When Sn on C's site in 4H-SiC (P63mc) (4H polytype, hexagonal (h) C site, charge +1, 1 unpaired electron, no free-carrier scattering, 1e20 defects/cm³, averaged over directions) is calculated with PBEsol (partly with r2SCAN force constants) + T-matrix and Boltzmann transport (remark: the same calculation in r2SCAN missed its lab check on dopants that give free carriers; the defect's scattering is probably a little low; leaves out scattering by the defect's spin or reorientation; rough, as its electronic state depends on the k-points; sensitive to a small gap between the defect's levels), the phonon thermal conductivity at room temperature with defect-induced force-constant changes but no mass difference is 174 W/(m K).

When In_Al in α-alumina (with 1 × 10²⁰ cm⁻³ of charge-neutral defects) is calculated with PBEsol (partly with r2SCAN force constants) + T-matrix and Boltzmann transport (remark: the same calculation in r2SCAN missed its lab check), the κ_lat perpendicular to c at room temperature is 27.2 W/(m K) and the κph(300 K) along c is 27.1 W/(m K).

We ran HSE06 (partly with r2SCAN force constants) + T-matrix and Boltzmann transport on As on Si's site in β-Si3N4 (P63/m) (charge +1, no free-carrier scattering, 1e20 defects/cm³) (remark: the same calculation in r2SCAN missed its lab check on dopants that give free carriers; the defect's scattering is probably a little low; this method makes the pure crystal's conductivity far too high) and found that its κ_lat perpendicular to c at room temperature is 89.3 W/(m K) and its κph(300 K) along c is 168 W/(m K).

We ran r2SCAN + T-matrix and Boltzmann transport on Al_i in zinc-blende gallium arsenide (charge state +3, free-carrier scattering neglected, defect concentration 1 × 10²⁰ cm⁻³) (remark: this method missed its lab check on dopants that give free carriers; the defect's scattering is probably a little low) and found that its kL (T = 300 K, boundary scattering length 20 nm) is 5.04 W/(m K), its kL (T = 300 K, boundary scattering length 100 nm) is 9.65 W/(m K) and its kL (T = 300 K, boundary scattering length 1000 nm) is 17.7 W/(m K).

We ran r2SCAN + T-matrix and Boltzmann transport on a vacancy on C's site in C (Fd-3m) (charge +2, no free-carrier scattering) (remark: this method missed its lab check on dopants that give free carriers; a lower structure may have been missed; this charge state may not be the stable one) and found that its κL at room temperature with 1 × 10¹⁷ defects/cm³ is 2330 W/(m K), its κph (T = 300 K, n_def = 1 × 10¹⁸ cm⁻³) is 2200 W/(m K), its κ_lat(300 K) at a defect concentration of 1×10¹⁹ cm⁻³ is 1530 W/(m K), its phononic thermal conductivity at room temperature with 1 × 10²⁰ defects per cubic centimeter is 639 W/(m K) and its lattice thermal conductivity (LTC) with 1 × 10^21 defects/cm^3 at room temperature is 226 W/(m K).

When Mg on Sn's site in rutile SnO2 (P42/mnm) (charge -2, no free-carrier scattering, 1e20 defects/cm³, averaged over directions) is calculated with r2SCAN + T-matrix and Boltzmann transport (remark: this method missed its lab check on dopants that give free carriers; the defect's scattering is probably a little low), the phonon thermal conductivity at room temperature with defect-induced force-constant changes but no mass difference is 37.3 W/(m K).

When a vacancy on Ga's site in β-Ga2O3 (C2/m) (octahedral Ga site, charge -3, no free-carrier scattering, 1e20 defects/cm³, axes b < c < a) is calculated with PBEsol (partly with r2SCAN force constants) + T-matrix and Boltzmann transport (remark: the same calculation in r2SCAN missed its lab check on dopants that give free carriers; the defect's scattering is probably a little low; a lower structure may have been missed; this charge state may not be the stable one), the lattice thermal conductivity κ_lat in the [100] direction at room temperature is 9.61 W/(m K), the κph (∥ b, T = 300 K) is 15.0 W/(m K) and the phonon thermal conductivity normal to the (001) plane at room temperature is 13.1 W/(m K).

We ran PBEsol (partly with r2SCAN force constants) + T-matrix and Boltzmann transport on C on Al's site in wurtzite AlN (P63mc) (charge -1, C relaxed off the site, no free-carrier scattering, 1e20 defects/cm³, averaged over directions) (remark: the same calculation in r2SCAN missed its lab check on dopants that give free carriers) and found that its lattice thermal conductivity at room temperature with defect scattering from the mass difference only is 272 W/(m K).

We ran r2SCAN + T-matrix and Boltzmann transport on F_O in magnesium oxide (No. 225) (charge state +1, free-carrier scattering neglected, defect concentration 1 × 10²⁰ cm⁻³) (remark: this method missed its lab check on dopants that give free carriers; the defect's scattering is probably a little low) and found that its phonon thermal conductivity at room temperature with defect-induced force-constant changes but no mass difference is 49.4 W/(m K).

When Al_i in cubic boron arsenide (No. 216) (charge state +1, free-carrier scattering neglected, defect concentration 1 × 10²⁰ cm⁻³) is calculated with r2SCAN + T-matrix and Boltzmann transport (remark: this method missed its lab check on dopants that give free carriers; rough, as its electronic state depends on the k-points), the lattice thermal conductivity at room temperature with defect scattering from force-constant changes only (defect mass neglected) is 132 W/(m K).

We ran r2SCAN + T-matrix and Boltzmann transport on Ge_In in wurtzite indium nitride (defects of charge +1 at 1×10²⁰ cm⁻³, no scattering by free electrons or holes, mean over crystal directions) (remark: this method missed its lab check on dopants that give free carriers; the defect's scattering is probably a little low) and found that its kL (T = 300 K, boundary scattering length 20 nm) is 10.1 W/(m K), its kL (T = 300 K, boundary scattering length 100 nm) is 22.5 W/(m K) and its kL (T = 300 K, boundary scattering length 1000 nm) is 43.7 W/(m K).

When Mg on In's site in ZnInGaO4 (R3m) (ordered model, charge +1, no free-carrier scattering, 1e20 defects/cm³, averaged over directions) is calculated with HSE06 (partly with r2SCAN force constants) + T-matrix and Boltzmann transport (remark: the same calculation in r2SCAN missed its lab check on dopants that give free carriers; the defect's scattering is probably a little low; the real, disordered material conducts heat much less well), the phonon thermal conductivity at room temperature with defect-induced force-constant changes but no mass difference is 19.5 W/(m K).

We ran PBEsol (partly with r2SCAN force constants) + T-matrix and Boltzmann transport on Zn_i in bixbyite indium oxide (No. 206) (charge state +2, free-carrier scattering neglected, defect concentration 1 × 10²⁰ cm⁻³) (remark: the same calculation in r2SCAN missed its lab check on dopants that give free carriers; the defect's scattering is probably a little low) and found that its lattice thermal conductivity at room temperature with defect scattering from force-constant changes only (defect mass neglected) is 9.03 W/(m K).

When baddeleyite-type hafnium oxide (axes labelled in order of increasing length, a to c) is calculated with HSE06 (partly with r2SCAN force constants) + Boltzmann transport (3- and 4-phonon and isotope scattering) (remark: not checked against measurements; the host's anharmonic force constants fit less well than usual), the lattice thermal conductivity κ_lat in the [100] direction at room temperature is 13.4 W/(m K), the κph (∥ b, T = 300 K) is 14.3 W/(m K) and the phonon thermal conductivity normal to the (001) plane at room temperature is 11.4 W/(m K). Measurements on it find a thermal conductivity of 1.14 W/(m K) (monoclinic).

When Ta on Si's site in zinc-blende GeSi (F-43m) (ordered model, charge +1, Ta relaxed off the site, like an interstitial beside a vacancy, no free-carrier scattering, 1e20 defects/cm³) is calculated with HSE06 (partly with r2SCAN force constants) + T-matrix and Boltzmann transport (remark: the same calculation in r2SCAN missed its lab check on dopants that give free carriers; from a small supercell, whose images affect the defect strongly; the real, disordered material conducts heat much less well), the lattice thermal conductivity at room temperature with defect scattering from the mass difference only is 45.7 W/(m K) and the phonon thermal conductivity at room temperature with defect-induced force-constant changes but no mass difference is 41.9 W/(m K).

We ran HSE06 (partly with r2SCAN force constants) + T-matrix and Boltzmann transport on In_B in boron nitride (No. 216) (with 1 × 10²⁰ cm⁻³ of charge-neutral defects) (remark: the same calculation in r2SCAN missed its lab check; from a small supercell, whose images affect the defect strongly) and found that its lattice thermal conductivity at room temperature with defect scattering from the mass difference only is 349 W/(m K) and its phonon thermal conductivity at room temperature with defect-induced force-constant changes but no mass difference is 462 W/(m K).

When Au_Si in silicon-I (charge state +1, free-carrier scattering neglected, defect concentration 1 × 10²⁰ cm⁻³) is calculated with r2SCAN + T-matrix and Boltzmann transport (remark: this method missed its lab check on dopants that give free carriers; rough, as its electronic state depends on the k-points; rough, as an atom is too loosely held to be harmonic; sensitive to a small gap between the defect's levels), the kL (T = 300 K, boundary scattering length 20 nm) is 11.6 W/(m K), the kL (T = 300 K, boundary scattering length 100 nm) is 19.0 W/(m K) and the kL (T = 300 K, boundary scattering length 1000 nm) is 23.2 W/(m K).

We ran r2SCAN + T-matrix and Boltzmann transport on Be on Ge's site in diamond-cubic Ge (Fd-3m) (charge -2, no free-carrier scattering, 1e20 defects/cm³) (remark: this method missed its lab check on dopants that give free carriers) and found that its kL (T = 300 K, boundary scattering length 20 nm) is 7.35 W/(m K), its kL (T = 300 K, boundary scattering length 100 nm) is 15.2 W/(m K) and its kL (T = 300 K, boundary scattering length 1000 nm) is 27.4 W/(m K).

When As_Ga in α-gallium nitride (uncharged defects at 1E20/cm3, mean over crystal directions) is calculated with PBEsol (partly with r2SCAN force constants) + T-matrix and Boltzmann transport (remark: the same calculation in r2SCAN missed its lab check), the kL (T = 300 K, boundary scattering length 20 nm) is 15.5 W/(m K), the kL (T = 300 K, boundary scattering length 100 nm) is 32.4 W/(m K) and the kL (T = 300 K, boundary scattering length 1000 nm) is 57.1 W/(m K).

We ran r2SCAN + T-matrix and Boltzmann transport on S_P in zinc-blende boron phosphide (charge state +1, free-carrier scattering neglected, defect concentration 1 × 10²⁰ cm⁻³) (remark: this method missed its lab check on dopants that give free carriers) and found that its lattice thermal conductivity at room temperature with defect scattering from the mass difference only is 472 W/(m K) and its phonon thermal conductivity at room temperature with defect-induced force-constant changes but no mass difference is 452 W/(m K).

When H_i in zinc-blende indium phosphide (charge state -1, free-carrier scattering neglected, defect concentration 1 × 10²⁰ cm⁻³) is calculated with r2SCAN + T-matrix and Boltzmann transport (remark: this method missed its lab check on dopants that give free carriers; the defect's scattering is probably a little low; rough, as an atom is too loosely held to be harmonic), the lattice thermal conductivity at room temperature with defect scattering from force-constant changes only (defect mass neglected) is 19.3 W/(m K).

When Sb_Zn in B4 zinc oxide (charge state +3, free-carrier scattering neglected, defect concentration 1 × 10²⁰ cm⁻³) is calculated with HSE06 (partly with r2SCAN force constants) + T-matrix and Boltzmann transport (remark: the same calculation in r2SCAN missed its lab check on dopants that give free carriers; the defect's scattering is probably a little low; the change in the bonds probably reaches beyond the atoms calculated), the κ_lat perpendicular to c at room temperature is 28.4 W/(m K) and the κph(300 K) along c is 26.2 W/(m K).